Calculations on Cu8Ga intermetallic (space group #139) with GFN1-xTB (tight binding) yield a minimum optical phonon frequency ω_min at the Γ point (imaginary modes negative) of 21.21 1/cm.

Experiment gives In2Ge2O7 (C2/m) a band gap of 4.43 eV. With r2SCAN-L, we obtain for monoclinic indium germanate a calculated band gap of 2.2 eV.

With DFT-PBEsol, we obtain for MgZrZn intermetallic (space group #129) (remark: doubtful) a Hill shear modulus of 38.32 GPa, a Voigt-Reuss-Hill Poisson ratio ν_VRH of 0.268, a longitudinal wave velocity of the polycrystalline aggregate of 4.800 km/s, a transverse sound velocity vt of the polycrystalline aggregate of 2.703 km/s and a Debye characteristic temperature from elastic data of 335.0 K.

With DFT-PBEsol, we obtain for the cesium potassium uranium bromide CsKUBr6 (space group #216) (+1.5% (111) biaxial strain, out-of-plane dimension fixed) a net magnetic moment μ of 0.2 μB/atom.

Calculations on TaCo intermetallic (space group #221) ((001)-plane biaxial strain: -1%) with DFT-HSE06 (remark: not the ground state; doubtful) yield a volume per atom of 15 Å³/atom.

With DD-RSH-CAM, we obtain for SrGeBr6 (space group #225) a calculated minimum direct energy gap of 2.866 eV.

Calculations on C10H6Br2AgI4N2 (space group #2) (at a pressure of 1 GPa) with r2SCAN+D3(BJ) yield a unit-cell edge length a of 6.594 Å, a cell parameter along the b axis of 8.573 Å, a unit-cell parameter c of 8.468 Å, a density of 3.630 g cm⁻³, a mean nearest-neighbor separation of 1.473 Å and a shortest Br nearest-neighbour distance of 2.622 Å.

With r2SCAN+rVV10, we obtain for C10H8I2N2Pt (space group #15) a ΔEf of -0.1 eV atom⁻¹.